First-principles data

Q: What does DFT-PBE give for CaGeMoO₆ in P312?
A: The density is 4.407 g/cm³, the mean distance to the nearest neighbour is 1.978 Å, the lattice constant a is 5.108 Å, the lattice constant c is 5.081 Å and the mean distance from the Ca site to its 6 nearest neighbours is 2.424 Å.

Q: What does DFT-PBEsol give for Pd₂RuNiGe₂ in P6̄m2?
A: The volume is 13.7 Å³/atom.

Q: What does SevenNet-0 (machine-learned potential) give for TaMnRuAl in F4̄3m?
A: The volume is 14.2 Å³/atom.

Q: What does Stillinger-Weber (force field) give for ordered Hg₀.₅Zn₀.₅Se in P3m1 (+1% uniaxial strain along [0001]) (remark: without LO-TO splitting)?
A: The highest zone-center phonon is 315 cm-1.

Q: What does DFT-PBEsol give for ordered Ba₀.₅Sr₀.₅TiO₃ in Pmm2 (remark: doubtful: the cell's symmetry or starting geometry may have kept it from a lower structure)?
A: The lattice constant a is 3.933 Å, the lattice constant c is 3.981 Å, the density is 5.623 g/cm³, the mean distance to the nearest neighbour is 2.078 Å, the shortest distance from O to its first shell of neighbours is 1.865 Å and the longest distance from O to its first shell of neighbours is 2.007 Å.

Q: What does PBE+D3(BJ) give for ordered InSbSe₀.₅Te₂.₅ in Cm?
A: The volume is 30.1 Å³/atom.

Task: estimate the PET-OMat-S (machine-learned potential) result for ScAuP in P6̄2m.
Answer: formation energy -0.79 eV/atom

Task: estimate the DFT-PBE result for Ba₂SrHfTi₂O₉ in Cmmm (-1% biaxial strain in the (001) plane).
Answer: energy relative to the unstrained cell 3.079 meV/atom and mean in-plane stress, positive in tension -3.513 GPa

Task: estimate the PET-OMat-S (machine-learned potential) result for pyrite copper disulphide (-3% uniaxial strain along [111], other dimensions held).
Answer: energy relative to the unstrained cell 6.166 meV/atom and uniaxial stress, positive in tension -4.027 GPa

Task: estimate the DFT-PBE result for vanadium(IV) oxide in Pa3̄ (at 8 GPa).
Answer: lattice constant a 4.754 Å, density 5.127 g/cm³, mean distance to the nearest neighbour 1.944 Å and mean distance from the V site to its 6 nearest neighbours 1.944 Å
Experimentally, VO2 (P21/c) at ambient pressure has a density of 4.65 g/cm³.

Q: What does DFT-r2SCAN give for AgLi2Sb in Fm-3m?
A: The density of states within about 0.2 eV of the Fermi level is 0.258 states/eV per atom and the mean Fermi velocity is 5.914 10⁵ m/s.

Q: What does MACE-MPA-0 (machine-learned potential) give for ordered Na₀.₅Li₀.₅TaO₃ in R3?
A: The shear modulus (Hill average) is 70.68 GPa, the Young's modulus (Hill average) is 172.7 GPa, the elastic constant C11 is 200.6 GPa, the elastic constant C12 is 41.08 GPa, the elastic constant C13 is 60.79 GPa and the elastic constant C33 is 206.3 GPa.

Task: estimate the DFT (LDA) result for HMnSe₂ in Cmcm.
Answer: volume 17.1 Å³/atom

Q: What does DFT-PBE give for NbCo₂Al in P4/mmm?
A: The elastic Debye temperature is 490.5 K.

Q: What does DFT-r2SCAN give for Tl₂CdSe₂O₆ in R3̄m?
A: The calculated band gap is 3.45 eV.

Q: What does DFT-PBE give for ordered Zr₀.₅Ti₀.₅ in Pm3̄m?
A: The density of states within about 0.2 eV of the Fermi level is 2.196 states/eV per atom and the mean Fermi velocity is 3.029 10⁵ m/s.

Task: estimate the DFT-PBEsol result for AuSbS2 in P3m1.
Answer: volume 25.2 Å³/atom

Q: What does DFT-PBE give for bixbyite yttrium(III) oxide (-1% biaxial strain in the (001) plane)?
A: The density is 5.006 g/cm³, the mean distance to the nearest neighbour is 2.253 Å, the shortest distance from O to its first shell of neighbours is 2.248 Å, the longest distance from O to its first shell of neighbours is 2.344 Å and the strain normal to the (001) plane is 0.979 %.
In the lab, unstrained Y2O3 (bixbyite, Ia-3) shows a density of 5.04 g/cm³.

Q: What does DFT-PBEsol give for Cu₂CoSiS₄ in I4̄2m (-0.8% biaxial strain in the (001) plane) (remark: doubtful)?
A: The mean in-plane stress, positive in tension is -0.955 GPa.

Task: estimate the PBE+U result for Na₂Ni₂Zn₄O₇ in P4₂/mnm.
Answer: lattice constant a 10.80 Å and lattice constant c 3.264 Å

Task: estimate the DFT-r2SCAN result for Pb₂NBr in R3̄m (on the lattice of Pb2NI).
Answer: mean distance to the nearest neighbour 2.835 Å and mean distance from the Br site to its 6 nearest neighbours 3.404 Å

Task: estimate the DFT-r2SCAN result for InBP2 in P3m1.
Answer: density of states within about 0.4 eV of the Fermi level 0.072 states/eV per atom

Q: What does DFT-PBEsol give for a two-dimensional crystal of ZrSSe (remark: doubtful)?
A: The ionization potential is 5.75 eV.

Task: estimate the PBE+D3(BJ) result for ordered Cs₀.₅Rb₀.₅I in P4/mmm.
Answer: volume 45.6 Å³/atom

Task: estimate the DFT-PBEsol result for ordered MgGe₀.₅Si₀.₅O₃ in R3 (-0.5% biaxial strain in the (0001) plane).
Answer: electron effective mass 0.40 m_e

Q: What does DFT-PBE give for Li2Fe3TeO8 in P63mc (+4.5% biaxial strain in the (0001) plane)?
A: The magnetic moment is 1.00 μB/atom.

Task: estimate the PBE+U result for Pb₃As₂O₈ in C2 (remark: doubtful).
Answer: hole mass (harmonic mean over directions) 2.198 m_e

Q: What does DFT-r2SCAN give for Hf₂Zr₃TaN₆ in P3m1 (-4.5% biaxial strain in the (0001) plane)?
A: The volume is 10.9 Å³/atom.

Q: What does DFT-PBEsol give for GeSSe in P2₁/m?
A: The calculated band gap is 0.00 eV.

Q: What does MACE-MPA-0 (machine-learned potential) give for NbVC in P3m1 (+4.5% biaxial strain in the (11-20) plane, other dimensions held)?
A: The energy relative to the unstrained cell is 70.97 meV/atom and the mean in-plane stress, positive in tension is 17.41 GPa.

Q: What does GFN1-xTB (tight binding) give for ordered CoGe₀.₂₅Si₀.₇₅ in R3 (+1% uniaxial strain along [0001])?
A: The energy relative to the unstrained cell is 0.529 meV/atom and the uniaxial stress, positive in tension is 1.529 GPa.

Task: estimate the vdW-DF-C09 result for alpha-lithium metaaluminate (+2.4% uniaxial strain along [1-100]) (remark: without LO-TO splitting).
Answer: highest zone-center phonon 712 cm-1